First-principles data

- ordered Hf0.25Zr0.75O2 (Pmm2): r²SCAN (remark: doubtful) hole effective mass (harmonic mean over directions) 1.598 m₀
- CuAlPt2F12 (P-1): r²SCAN (remark: doubtful) hole effective mass (harmonic mean over directions) 2.989 m₀
- HfO2 (P42/nmc): GGA-PBEsol (remark: doubtful) hole effective mass (harmonic mean over directions) 1.248 m₀
- TiSiO4 (P-3m1): GGA-PBEsol hole effective mass (harmonic mean over directions) 1.130 m₀, shear modulus (VRH average) 29.46 GPa, isotropic Young's modulus in the Voigt–Reuss–Hill (VRH) scheme 81.43 GPa, C11 150.4 GPa, C12 86.39 GPa
- ordered W0.5Mo0.5O3 (Amm2), +2.25% shear strain between [010] and [001]: vdW-DF-C09 (remark: doubtful) hole effective mass (harmonic mean over directions) 1.545 m₀
- Bi2IBr (Cm), +1.5% shear strain between [100] and [010]: PBE+D3(BJ) hole effective mass (harmonic mean over directions) 0.516 m₀, E_strain 0.414 meV/atom, τ_shear 0.242 GPa
- AgInI2, 2D slab, -1.6% uniaxial strain along a shortest lattice vector: GGA-PBE (remark: doubtful) hole effective mass (harmonic mean over directions) 0.855 m₀
- K3TeF (Pm-3m), +1.2% biaxial strain in the (001) plane: TASK hole effective mass (harmonic mean over directions) 0.992 m₀
- ordered Hf0.5Zr0.5O2 (Pc), -2.4% biaxial strain in the (001) plane, other dimensions held: r²SCAN hole effective mass (harmonic mean over directions) 1.658 m₀, E_strain 22.46 meV/atom, direction-averaged in-plane stress σ_ip (positive for tension) -13.04 GPa
- Rb4MoS4 (P-43m): MS2 hole effective mass (harmonic mean over directions) 2.473 m₀, highest spin magnetic moment among all atomic sites 1.385 μ_B
- K2NaAlF6 (Fm-3m), +2% biaxial strain in the (111) plane: PBE+D3(BJ) (remark: doubtful) hole effective mass (harmonic mean over directions) 3.885 m₀
- CaGe2SiS5 (Cm): GGA-PBE hole effective mass (harmonic mean over directions) 0.455 m₀
- AlGe2TaO6 (Fm-3m), at 5 GPa: LDA hole effective mass (harmonic mean over directions) 0.395 m₀
- K2TaSbO6 (P4/mmm): LDA (remark: doubtful: the gap is so narrow that the bands may be inverted) hole effective mass (harmonic mean over directions) 1.512 m₀
- 10H-ZnS, -1.6% biaxial strain in the (0001) plane: GGA-PBE hole effective mass (harmonic mean over directions) 0.424 m₀, E_strain 5.222 meV/atom, direction-averaged in-plane stress σ_ip (positive for tension) -2.478 GPa [measured: unstrained ZnS (phase not stated): hole mass 0.59 m_e]
- zinc blende AlP, +0.8% biaxial strain in the (001) plane: r²SCAN hole effective mass (harmonic mean over directions) 0.422 m₀, E_strain 1.125 meV/atom, direction-averaged in-plane stress σ_ip (positive for tension) 1.099 GPa
- Ge6SeTe5 (Cm), -1% biaxial strain in the (001) plane: SCAN (remark: doubtful) hole effective mass (harmonic mean over directions) 0.143 m₀
- KAsSiO (R3m): r²SCAN hole effective mass (harmonic mean over directions) 1.081 m₀
- CaSrZrSnO6 (P4/mmm): GGA-PBE hole effective mass (harmonic mean over directions) 1.473 m₀
- SbCl3, 2D slab: GLLB-SC (remark: doubtful) hole effective mass (harmonic mean over directions) 4.415 m₀
- Ga5AlP4As2 (P3m1), -0.8% uniaxial strain along [11-20]: GGA-PBE hole effective mass (harmonic mean over directions) 0.174 m₀, E_strain 0.522 meV/atom, uniaxial stress (tension positive) -0.880 GPa
- YScAlN3 (Imm2), +2.4% biaxial strain in the (001) plane: GGA-PBEsol hole effective mass (harmonic mean over directions) 0.442 m₀, E_strain 16.87 meV/atom, direction-averaged in-plane stress σ_ip (positive for tension) 9.683 GPa
- SrGa2TiO6 (P4/mmm): r²SCAN hole effective mass (harmonic mean over directions) 0.958 m₀
- ordered Sn0.25Ge0.75O2 (Cmmm), -4.5% uniaxial strain along [001]: GGA-PBE hole effective mass (harmonic mean over directions) 1.450 m₀, E_strain 26.30 meV/atom, uniaxial stress (tension positive) -18.30 GPa
- rock salt KBr: r²SCAN hole effective mass (harmonic mean over directions) 1.411 m₀, T_m 908.5 K [measured: melting point 734 °C (fcc)]
- NaLaHf2O6 (P4/mmm): GGA-PBE (remark: doubtful) hole effective mass (harmonic mean over directions) 1.686 m₀
- ZrGeSi2O8 (C2): PW91 (remark: doubtful) hole effective mass (harmonic mean over directions) 3.040 m₀
- Si2C3 (I-4m2), +2.4% uniaxial strain along [001]: LAK hole effective mass (harmonic mean over directions) 0.527 m₀, E_strain 7.808 meV/atom, uniaxial stress (tension positive) 11.31 GPa
- CdZnGa4O8 (C2/m), -1% biaxial strain in the (001) plane: GGA-PBE (remark: doubtful) hole effective mass (harmonic mean over directions) 1.651 m₀
- SnGe2N4 (Imma), +1% biaxial strain in the (001) plane: GGA-PBEsol hole effective mass (harmonic mean over directions) 0.706 m₀, E_strain 2.360 meV/atom, direction-averaged in-plane stress σ_ip (positive for tension) 3.378 GPa
- GaAl4BN6 (P3m1): GGA-PBE hole effective mass (harmonic mean over directions) 0.824 m₀
- Rb3Ge3Br2ClI6 (Cm), +1.5% biaxial strain in the (001) plane, other dimensions held: GGA-PBEsol hole effective mass (harmonic mean over directions) 0.084 m₀, E_strain 1.602 meV/atom, direction-averaged in-plane stress σ_ip (positive for tension) 0.520 GPa